La on a Hf site at the (-111) twin boundary of monoclinic HfO2, Hf-site substitution at 0.6 Å from the boundary plane, charge -1, 1.32 nm² per solute atom / DFT-r2SCAN (remark: not checked against measurements; no finite-size charge correction; the two grains differ in potential) / segregation energy relative to a substitutional site in bulk HfO2 (negative = favorable segregation) -0.26 eV